First-principles data

Formula & Symmetry & System & Method & Remark & Result & experiment \\
\hline
Co5Cu2 & R-3m & - & SevenNet-l3i5 (machine-learned potential) & - & c44 66.57 GPa; isotropic Poisson ratio (VRH) 0.342; longitudinal sound speed in the polycrystalline material 5.810 km s⁻¹; aggregate shear-wave velocity VS 2.845 km s⁻¹; θD^el 425.0 K & - \\
PbZnO2 & P4mm & two-dimensional crystal, 2L & r2SCAN+rVV10 & - & average distance from each atom to its closest neighbor 2.136 Å; vertical height h between the lowest and highest atoms 23.86 Å; average interlayer spacing 13.33 Å & - \\
InSn3Bi & P2_1/m & (001) slab, 8.7 Å thick & mBEEF & - & work function 4.35 eV & - \\
CoPtNi3Al3 & P4mm & (110) slab, 10.0 Å thick & DFT-HSE06 & doubtful: it includes the strain energy of another functional's geometry & specific surface energy 1.96 J m-2 & - \\
BaNbAs & P4/nmm & - & DFT-r2SCAN & - & a-axis length 4.056 Å; lattice parameter c 11.18 Å & - \\
HZnOF & Pnma & - & DFT-HSE06 & - & theoretical width of the largest electronic gap close to EF 4.761 eV; theoretical occupied-unoccupied gap 4.761 eV & HZnOF (Pna21): optical gap = 3.6 eV (298 K, direct transition assumed in Tauc analysis, UV-Vis Tauc plot) \\
Hf3ZrO8 & I-42m & neutral Hf vacancy (VHf) (site 1 of 2), 24-atom supercell & DFT-PBEsol & - & total spin moment ms of the cell 4 Bohr magnetons; maximum local spin moment 0.601 Bohr magnetons & - \\
MnP-type NiSi & Pnma & (001) surface, 5.5 Å film & DFT-r2SCAN & - & specific surface energy 1.99 J m-2 & - \\